r²SCAN predicts that KYO2 (space group P63/mmc) has a unit cell dimension a of 3.452 Å, a c of 12.43 Å, a crystallographic density D$_{x}$ of 4.141 g/cc and an average nearest-neighbor distance of 2.425 Å. r²SCAN predicts that tetragonal Sc$_{4}$AsS$_{3}$ (space group I4/mmm) has a unit cell dimension a of 5.292 Å, a c of 10.57 Å, a crystallographic density D$_{x}$ of 3.936 g/cc and an average nearest-neighbor distance of 2.640 Å. r²SCAN gives orthorhombic SnSi$_{2}$O$_{6}$ (space group C222) (C222 ordered phase, 67% dissimilar pairs) a unit cell dimension a of 5.188 Å, a lattice parameter b of 9.555 Å, a c of 5.870 Å, a crystallographic density D$_{x}$ of 3.091 g/cc and an average nearest-neighbor distance of 1.646 Å. r²SCAN gives monoclinic TiMnO$_{4}$ (titanium manganese oxide) (space group P2$_{1}$/c) (-2% isotropic strain within the (001) plane) a unit cell dimension a of 5.255 Å, a lattice parameter b of 4.419 Å, a c of 5.390 Å, a crystallographic density D$_{x}$ of 4.814 g/cc, an average nearest-neighbor distance of 1.879 Å and a shortest Mn nearest-neighbour distance of 1.856 Å.